At the OFR2 level, Fe5Si in C2/m (no spin) shows a density of states N(E) averaged over approximately E$_{F}$ ± 0.2 eV of 1.546 states/eV per atom and an energy relative to the ferromagnetically initialized state of 291.6 meV per Fe atom.
According to r²SCAN+D3(BJ), F$_{2}$O$_{2}$Pd in P$\bar{1}$ (at 0.5 GPa) has a volume of 12.2 Å³ per atom.
According to r2SCAN, Ag$_{3}$Ge in Pmmn has a density of 9.474 g/cc, a mean nearest-neighbor separation of 2.856 Å, a length of lattice vector a of 4.714 Å, a lattice parameter b of 5.892 Å, a lattice constant c of 5.001 Å and a mean distance between the silver site and the 12 closest atoms of 2.908 Å.
At the r2SCAN level, Co$_{2}$Cu$_{3}$Fe$_{3}$ in Pm shows a total magnetic moment per atom of 1.54 μB per atom.